## YVSe4 [I41/a]
hybrid DFT (HSE06) results
calculated band gap: 0.91 eV

## monoclinic BiSnIn₃ [No. 12]
HSE12s+SOC results
calculated band gap: 0.00 eV